Simulation summary

* monoclinic Au5La4Pt2 in P2/m: r²SCAN states at the Fermi level 0.64 per eV per atom